Computed values

## hydrogen-terminated silicon (100)-(2×1) with one hydrogen atom at each end of every dimer, band of the C-C stretch of CH2 bonded to C and Si (mixed with the rock of CH3 bonded to C; C-C stretch of CH3 bonded to C; one mode per cell) at the reacting site after the step Si-H* + Si(nPr)(OMe)3 → Si-Si(nPr)(OMe)2* + MeOH, 1.2 nm² cell
DFT-PBEsol results
remark: not checked against measurements; the product may have lower forms
infrared intensity per cell for polarization perpendicular to the surface: 1.5 km/mol

## amorphous In-Ga-Zn-O (In:Ga:Zn = 1:3:6), Ga atom (bonded to 4 O; 3.55 Å from the defect) at interstitial H (charge +1; as a hydroxyl; nearest metals Ga at 2.2 Å, Zn at 2.3 Å, Zn at 2.3 Å, Zn at 2.7 Å and Zn at 2.8 Å)
DFT-r2SCAN results
remark: not checked against measurements; a learned potential made the glass; includes a lasting rearrangement of the glass; without the cell's charged background, about 0.2 eV higher per unit of positive charge; with the core hole its sign may differ
Ga 1s XPS binding energy shift (initial-state approximation) referenced to the mean of all Ga sites in the defect-free film: 0.20 eV
initial-state Ga 1s core-level shift (CLS) from the same atom's binding energy in the pristine structure: -0.14 eV

## Mg monomer at an A step (square microfacet) on Os(0001)
RPBE results
remark: the same calculation in r2SCAN+rVV10 missed its lab check on metal adatoms
atomic adsorption energy at the ascending step edge, relative to the free atom (negative if bound): -2.836 eV

## hydroxylated monoclinic HfO2(001), with 7.6 bridging OH per nm², reaction O-Zr(C5H5)(NMe2)2* + H2O → O-Zr(C5H5)(NMe2)(OH)* + HNMe2 (co-reactant's ligand exchange; following O-H* + ZrCp(NMe2)3 → O-Zr(C5H5)(NMe2)2* + HNMe2; the grafted Zr is bonded to two O and one OH of the surface), 1.06 nm² cell
r2SCAN+rVV10 results
ΔZPE (adsorbed reactants → transition state): -0.01 eV
zero-point vibrational energy (ZPVE) correction to the transition state energy with respect to the isolated reactants: 0.11 eV
zero-point energy correction to the adsorption energy before reaction: 0.12 eV
ΔZPE (separated reactants → separated products): 0.06 eV